Calculated properties

When Zn3PdRh2Zr3 [P-62m, no. 189] is calculated with DFT-r2SCAN, the colour CIELAB (L*) is 78, the colour CIELAB (a*) is -3, the colour CIELAB (b*) is 1 and the colour CIELAB (C*) is 4.

When Sn2PtPdSr [I-4m2, no. 119] is calculated with DFT-r2SCAN, the plasma frequency is 5.24 eV, the rms Fermi velocity is 7.12 ×10⁵ m/s, the resistivity times mean free path is 13.2 ×10⁻¹⁶ Ω m², the lowest plasma frequency is 5.03 eV, the highest plasma frequency is 5.34 eV and the resistivity times mean free path along best axis is 12.1 ×10⁻¹⁶ Ω m².

When YScZr2P4 [P2/m] is calculated with DFT-r2SCAN, the plasma frequency is 4.98 eV, the rms Fermi velocity is 6.87 ×10⁵ m/s, the resistivity times mean free path is 14.4 ×10⁻¹⁶ Ω m², the lowest plasma frequency is 4.73 eV, the highest plasma frequency is 5.15 eV and the resistivity times mean free path along best axis is 13.6 ×10⁻¹⁶ Ω m².

When Co7Se8 [P3121] is calculated with DFT-r2SCAN, the nearest neighbours (Co–Se) is 2.39 Å.

When Ti8Ge2C3N3 [P-3m1, no. 164] is calculated with DFT-r2SCAN, the volume is 11 Å³/atom.

We ran DFT-r2SCAN on PtRh3La2Ge4 [P-4m2, no. 115] and found that its elastic constant (C11) is 199 GPa, its elastic constant (C12) is 89.7 GPa, its elastic constant (C13) is 125 GPa, its elastic constant (C33) is 194 GPa, its elastic constant (C44) is 63.8 GPa and its elastic constant (C66) is 17.1 GPa.

We ran DFT-r2SCAN on Nb2TaSi2 [P4/mbm, no. 127] and found that its mean Bader basin volume (Ta) is 16.7 Å³, its mean Bader basin volume (Nb) is 14.6 Å³ and its mean Bader basin volume (Si) is 16.5 Å³.

When RuReV4 [P4/mmm, no. 123] is calculated with DFT-r2SCAN, the plasma frequency is 5.26 eV, the rms Fermi velocity is 5.05 ×10⁵ m/s, the resistivity times mean free path is 10.4 ×10⁻¹⁶ Ω m², the lowest plasma frequency is 4.69 eV, the highest plasma frequency is 5.52 eV and the resistivity times mean free path along best axis is 9.65 ×10⁻¹⁶ Ω m².